Computed values

formula, space group, system, expt., theory, remark, result
NiPt2CoMo4, "Amm2, no. 38", -, -, DFT-LDA, -, N(E) within ~0.2 eV of EF 1.037 states/eV per atom
Al5Mn2Mo, "I4/mmm, no. 139", -, -, r²SCAN, -, net spin moment 0.6 Bohr magnetons per atom
AlAg7, "P-1, no. 2", -, -, PET-MAD-S 1.6 (machine-learned potential), -, formation energy from the elements 0.0 eV/atom
Ga4Ti2Hf, "Immm, no. 71", -, -, HSE, -, cell volume per atom 16 Å³/atom
TaNb5P6, R3, -, -, r²SCAN, -, formation energy from the elements -0.3 eV/atom
C13H10N4O5, C2, -, -, PBE0, -, calculated bandgap 3.6 eV
Y2C (yttrium hypocarbide), "R-3m, no. 166", -, -, r²SCAN, -, θD from the mean sound velocity 302.1 K
Ni3CoTi4, "P-1, no. 2", "P-1 ordered phase, 50% dissimilar pairs", -, GGA-PBEsol, -, vL (polycrystal) 5.620 km s⁻¹; transverse acoustic velocity vT in polycrystalline form 2.377 km s⁻¹; θD from the mean sound velocity 339.2 K
GaInTi6N2, "P4/mmm, no. 123", -, -, WC, "doubtful: the average over energy may be far from the value at the Fermi level itself, and can even change the other way", N(E) within ~0.2 eV of EF 0.969 states/eV per atom
BaCuTeO6, P312, -, -, MACE-MPA-0 (machine-learned potential), -, bulk modulus 80 GPa
chalcopyrite copper thiogallate, "I-42d, no. 122", -3% [110] uniaxial strain, unstrained CuGaS2 (I-42d): electron mass 0.13 m_e (phase-shift-difference), r²SCAN, -, effective mass of electrons 0.17 m_0
C38H40Cl6N6O2S2, P-1, -, -, HSE06+D3(BJ), doubtful, effective mass of electrons 1.11 m_0